rev-vdW-DF2 predicts that the band of the bend of OH bonded to two Al (the 2nd highest in wavenumber of 3 such; 2 modes per cell) at the reacting site after the step O-H* + MoF6 → O-MoF5* + HF on hydroxylated α-Al2O3(0001) (15.3 bridging OH/nm²) (1.4 nm² supercell) (remark: not checked against measurements; the product may have lower forms) has an infrared intensity (per cell, field normal to the surface) of 29 km/mol.
CCSD(T)-corrected RPA+rSE//r2SCAN+rVV10 gives adsorbed PH3 on β-Si3N4(0001) with surface densities of 6.0 nm⁻² NH2 and 6.0 nm⁻² NH (coverage 0.67 × 10¹⁴ cm⁻², molecular state) (remark: not checked against measurements) an adsorption energy (negative if bound) of -0.21 eV.
r²SCAN gives Al,Ce-codoped polar orthorhombic (Pca2_1) Hf0.5Zr0.5O2 with Al on 6.25% and Ce on 3.12% of the cation sites and compensating vacancies on 1.56% of the O sites (fully relaxed Zr15Hf14Al2CeO63 supercell, one special quasi-random structure) (remark: not checked against measurements) a Hill bulk modulus of 198 GPa and a Hill shear modulus of 96 GPa.
HISS gives a vacancy of O next to interstitial H in InGaZnO4 in P2/m (with its cations ordered, on the O site with 1 Ga + 3 In neighbours at a mean 2.15 Å, net spin 0 μB at charge +3 and 1 μB at charge +2, in a metastable form at charge +2) (remark: one charge is never the lowest (negative U); the pair isn't bound at some charges; an unsure charge correction; such barriers missed their lab check, and real ones can be far lower) a classical capture barrier from the configuration-coordinate curves (hole capture at charge +2) of 1.15 eV.
transition-state theory on r2SCAN+rVV10 predicts that the reaction Si-H + NH3 → Si-NH2 + H2 of one molecule with one Si-H bond in hydrogenated amorphous silicon-carbon alloy (a-SiC:H) with 42 at.% H (model composition Si40C44H60) (at one 1.49 Å bond picked as typical, with the attacked Si bonded to 1 H, 2 C and 1 Si, and the leaving H to 1 Si) (remark: not checked against measurements; the glass is a bond-switching model; no tunnelling or back reaction) has a log10 of the prefactor in s⁻¹ (including the zero-point term, 25 °C) of 13.7, a log10 of the rate constant in s⁻¹ (once the molecule is beside the bond, 400 °C) of -2.5, a log10 of the rate per bond in s⁻¹ (in equilibrium with the gas at 1 bar, 400 °C) of -8.3, a log10 of the prefactor in s⁻¹ (including the zero-point term, 400 °C) of 12.4, a log10 of the rate constant in s⁻¹ (once the molecule is beside the bond, 900 °C) of 3.5 and a log10 of the rate per bond in s⁻¹ (in equilibrium with the gas at 1 bar, 900 °C) of -2.3.
LAK on r2SCAN geometries predicts that an O atom (neighbours Ga at 1.82 Å (which has 3 O), In at 2.12 Å (5 O), In at 2.21 Å (6 O); 3.5 Å from the defect) at an O vacancy (charge +1; the missing O was bonded to 1 In and 2 Ga; nearest metals Ga at 2.1 Å, Ga at 2.5 Å, In at 2.6 Å, In at 3.3 Å and Ga at 3.3 Å) in amorphous In-Ga oxide (In:Ga = 2:1) (remark: a learned potential made the glass; it may ionize in a larger cell; this form is never the stable one in HSE06) has a net s spin on the atom (in its PAW sphere) of 0.003 electrons and a net p spin on the atom (in its PAW sphere) of 0.041 electrons.
r2SCAN-D4//PBE0-D3(BJ) predicts that the gas-phase reaction Al(N(CH3)2)2(dmap) → Al(CH3N(CH2)CH2CH(CH3)O)(N(CH3)2) + HN(CH3)2 (dmap: 1-dimethylamino-2-propoxide) (remark: not checked against measurements) has a reaction enthalpy at 298 K of 190.7 kJ/mol.
spin-polarized r2SCAN+rVV10 on geometries relaxed without spin predicts that a P4mm PbTiO3(001) slab between two MoO2-terminated SrMoO3(001) electrodes held at the same potential (17 cation-containing layers, PbO facing the electrodes, cubic SrMoO3 perovskite strained into registry with the film, atomically abrupt, monodomain) (remark: the same calculation in HSE06 missed its lab check; sensitive to the k-mesh; carriers spilled into the film in r2SCAN+rVV10, so barriers and fields reflect a pinned band edge, not the interface) has an electron barrier (interface that the polarization points away from) of 0.35 eV, an electron barrier (interface that the polarization points toward) of -0.60 eV, a hole barrier (interface that the polarization points away from) of 1.64 eV and a hole barrier (interface that the polarization points toward) of 2.59 eV.